First-principles data

formula & case & theory & remark & result \\
\hline
the reaction Al(CH3CH(CH2)CH3)Cl* → Al(CH3CH(CH2)CH3)* + Cl* on Al/Co-terminated CoAl(110) & - & r2SCAN+rVV10//rev-vdW-DF2 & the same calculation in rev-vdW-DF2 missed its lab check; the slab's lower magnetic state isn't used & activation barrier relative to the adsorbed reactant 0.17 eV \\
reaction Mo((CH3)3CN)2(N(CH3)2)2* → Mo((CH3)3CN)2(CH3NCH2)(N(CH3)2)* + H* on Si-terminated Mo3Si(110) & - & rev-vdW-DF2 & this method missed its lab check & activation barrier relative to the adsorbed reactant 0.80 eV; ETS relative to the gas-phase reactant -2.30 eV \\
CH₃OH* → CH₂OH* + H* on the Si-terminated (101̄1) surface of hexagonal MoSi₂ & - & r2SCAN+rVV10//rev-vdW-DF2 & the same calculation in rev-vdW-DF2 missed its lab check & activation barrier relative to the adsorbed reactant 1.40 eV; ETS relative to the gas-phase reactant 0.67 eV \\
N-transfer step from adsorbed NHN to the Mo(111) surface, NHN* → NH* + N* & - & RPBE//rev-vdW-DF2 & - & activation barrier relative to the adsorbed reactant 0.10 eV \\
reaction Ti(N(CH3)2)2(Cp)* → Ti(N(CH3)2)2* + (Cp)* on Si-terminated TiSi(210) (axes b < c < a) & - & r2SCAN+rVV10//rev-vdW-DF2 & the same calculation in rev-vdW-DF2 missed its lab check; the saddle has no imaginary mode on a rigid slab; the surface itself rearranges; DFT didn't follow the whole path & activation barrier relative to the adsorbed reactant 0.86 eV \\
reaction RhCp(CO)2* → Rh(CO)2* + (Cp)* on Rh(111) precovered with 1.9 (Cp) per nm² & 1.57 nm² cell & r2SCAN+rVV10//rev-vdW-DF2 & the same calculation in rev-vdW-DF2 missed its lab check on clean surfaces' barriers; DFT didn't follow the whole path; the slab's lower magnetic state isn't used & activation barrier relative to the adsorbed reactant 0.83 eV; ETS relative to the gas-phase reactant -2.83 eV \\
the reaction NH2NH* → NH2N* + H* on N/Ti-terminated TiN(100) & - & RPBE//rev-vdW-DF2 & - & activation barrier relative to the adsorbed reactant 1.57 eV \\
the reaction CH2NC(CH3)NC* → CHNC(CH3)NC* + H* on Ru(0001) & - & r2SCAN+rVV10//rev-vdW-DF2 & the same calculation in rev-vdW-DF2 missed its lab check & activation barrier relative to the adsorbed reactant 0.27 eV \\
CH₃CH(CH₃)N* → CH₃C(CH₃)N* + H* on the Al-terminated θ-CuAl₂(001) surface & - & RPBE//rev-vdW-DF2 & - & activation barrier relative to the adsorbed reactant 1.08 eV \\
COOH* dissociation into CO* and OH* on the Al/Ni-terminated NiAl(110) surface & - & optB88-vdW//rev-vdW-DF2 & the same calculation in rev-vdW-DF2 missed its lab check & activation barrier relative to the adsorbed reactant 0.50 eV \\
the reaction cyclo[CCCHCHCH]* → CHCHCHCC* on Si-terminated NbSi2(10-12) & - & rev-vdW-DF2 & this method missed its lab check; the surface itself rearranges & activation barrier relative to the adsorbed reactant 1.82 eV \\
F-transfer step from adsorbed CF₃C(O)O to the Cu(111) surface, CF₃C(O)O* → CF₂C(O)O* + F* & - & optB88-vdW//rev-vdW-DF2 & the same calculation in rev-vdW-DF2 missed its lab check & activation barrier relative to the adsorbed reactant 1.28 eV \\